Computed values

formula; case; theory; remark; result
O in place of one Si atom 3.3 Å below the Ni/Si-terminated NiSi(010) surface; axes b < a < c, O relaxes off the site; RPBE on rescaled rev-vdW-DF2 geometries; the same calculation in rev-vdW-DF2 missed its lab check on pure metals; "E_sub (O from H₂O(g) − H₂(g), Si to Si(s)) 3.20 eV; E_segr from a like site at 5.0 Å depth to this site (negative if exothermic) -0.11 eV"
Ta_Pd in the outermost atomic layer of Pd(100); -; BEEF-vdW on rescaled rev-vdW-DF2 geometries; the same calculation in rev-vdW-DF2 missed its lab check on pure metals; "E_sub (Ta replacing Pd, solid Ta and Pd as references) -1.80 eV; E_segr from a like site at 3.9 Å depth to this site (negative if exothermic) 1.14 eV"
C in place of one Si atom 3.8 Å below the Co/Si-terminated CoSi2(110) surface; -; r2SCAN+rVV10 on rescaled rev-vdW-DF2 geometries; the same calculation in rev-vdW-DF2 missed its lab check on pure metals; substitution energy of C for Si (C referenced to gas-phase CH₄ minus 2 H₂, Si to solid Si) 4.10 eV
substitutional Al at the Mo site 1.1 Å below the Si-terminated (112) surface of tetragonal MoSi₂; -; BEEF-vdW on rescaled rev-vdW-DF2 geometries; the same calculation in rev-vdW-DF2 missed its lab check on pure metals; "E_sub (Al replacing Mo, solid Al and Mo as references) 2.57 eV; E_segr from a like site at 5.0 Å depth to this site (negative if exothermic) -0.29 eV"